## Sr3WO6 (space group C2/m), +1% isotropic strain within the (010) plane
SevenNet-l3i5 (machine-learned potential) results
volume: 15.6 Å3/atom

## Hf2Ti2Ge3 (space group C2/m)
MACE-MPA-0 (machine-learned potential) results
volume: 17.7 Å3/atom

## MnFe3Co3 (space group Fmm2), +2.4% uniaxial strain along [010]
MACE-MPA-0 (machine-learned potential) results
volume: 11.7 Å3/atom

## PbGe2SSe2 (space group Imm2), P = 6 GPa
DFT (LDA) results
volume: 20.7 Å3/atom